Within r²SCAN, the 193Ir Mössbauer spectrum of Sn2Ir3Ti2 in R3m is found to have a mean IS (vs. metallic Ir) of -0.06 mm/s.
Within r²SCAN, La2Zn2Al in C2/m is found to have an electronic density of states at the Fermi level N(EF) of 0.59 per eV per atom.
CuCeTlS3 in Cmcm was studied in r²SCAN, where its n(Cu 3d) per atom summed over filled states equals 9.7, its normalized first moment of the occupied Cu 3d projected density of states about the VBM equals -1.94 eV, its n(S 3p) per atom summed over filled states equals 4.6 and its normalized first moment of the occupied S 3p projected density of states about the VBM equals -2.48 eV.
Within r²SCAN, InZn2Zr2 in P4/mbm is found to have a C_abs/V of a small sphere in water (400–700 nm) of 14 μm²/μm³ and a C_abs/V of a small sphere in water (700–1350 nm) of 4.6 μm²/μm³.